Calculated properties

Ti6Al3C2N (Cm) (+2.4% biaxial strain in the (010) plane) was studied in LDA, where its N(E) within ~0.4 eV of EF equals 0.491 states/eV per atom.
Within LDA (VWN), Nb₁₁Os (Immm, orthorhombic) is found to have a N(E) within ~0.4 eV of EF of 1.120 states/eV per atom.
Hf₆MoWCo₄ (I4/mmm, tetragonal) was studied in PBEsol, where its N(E) within ~0.4 eV of EF equals 0.849 states/eV per atom, its Voigt–Reuss–Hill shear modulus equals 60.69 GPa, its polycrystalline Young's modulus (Hill) equals 163.4 GPa, its second-order elastic constant C11 equals 276.8 GPa, its second-order elastic constant C12 equals 148.7 GPa and its second-order elastic constant C13 equals 115.1 GPa.
Within r2SCAN, Sr₃LaFe₄C₄ (I4mm, tetragonal) (cell parameters taken from Ca₃LaFe₄C₄) is found to have a N(E) within ~0.4 eV of EF of 0.753 states/eV per atom.
TiNb₂AlC₂ (P6₃/mmc, hexagonal) was studied in WC, where its N(E) within ~0.4 eV of EF equals 0.310 states/eV per atom.
PdTe₃Se₂ (P2/m, monoclinic) was studied in PBEsol, where its N(E) within ~0.4 eV of EF equals 0.416 states/eV per atom, its Voigt–Reuss–Hill shear modulus equals 20.23 GPa, its polycrystalline Young's modulus (Hill) equals 52.98 GPa, its Γ-point frequency of the computational cell's topmost phonon branch equals 203.5 1/cm, its ν_VRH equals 0.310 and its polycrystalline longitudinal elastic wave velocity vl equals 3.251 km s⁻¹.
WC-type molybdenum phosphide was studied in OFR2, where its N(E) within ~0.4 eV of EF equals 0.412 states/eV per atom.
Ti₃PtS₃Se₅ (P3m1, trigonal) was studied in rVV10, where its N(E) within ~0.4 eV of EF equals 0.365 states/eV per atom.
Within PBEsol, Ba₂Ca₆Zn₃Ag (I4mm, tetragonal) is found to have a N(E) within ~0.4 eV of EF of 0.864 states/eV per atom, a Voigt–Reuss–Hill shear modulus of 14.93 GPa, a polycrystalline Young's modulus (Hill) of 37.10 GPa, a Γ-point frequency of the computational cell's topmost phonon branch of 183.8 1/cm, a mixing energy relative to BaCa₃Zn₂ and BaCa₃Ag₂ in the P4mm structure of -0.331 meV atom⁻¹ and a ν_VRH of 0.243.
Sr₃Hf₂TiPt₆ (Cmmm, orthorhombic) was studied in r2SCAN+rVV10, where its N(E) within ~0.4 eV of EF equals 0.555 states/eV per atom.
Cu₃NiAl₈ (Pm3̄m, cubic) (cell parameters taken from NiPt₃Al₈) was studied in MS-B86bl (remark: doubtful), where its N(E) within ~0.4 eV of EF equals 0.298 states/eV per atom.
Within vdW-DF-cx, InAl₂N₂P (Cm, monoclinic) is found to have a N(E) within ~0.4 eV of EF of 0.071 states/eV per atom.
Within MS2, HfVGe (P4/nmm, tetragonal) is found to have a N(E) within ~0.4 eV of EF of 0.456 states/eV per atom.
HfZr₂Rh₆Ga₃ (Immm, orthorhombic) was studied in LDA, where its N(E) within ~0.4 eV of EF equals 0.322 states/eV per atom.
Within HSE06, Nb₃Mo₂ (Fmmm, orthorhombic) is found to have a N(E) within ~0.4 eV of EF of 0.707 states/eV per atom.
YPdCdGe2 (F222) was studied in optPBE-vdW, where its N(E) within ~0.4 eV of EF equals 0.291 states/eV per atom.